gaseous Fe(CO)3(PF3), name: tricarbonyl(trifluorophosphine)iron
functional: ωB97X-D3(BJ)
remark: a ground state's spin is unsure
maximum Hirshfeld spin on an individual carbonyl ligand: 0.14
Hirshfeld-partitioned spin population on coordinated PF3: 0.03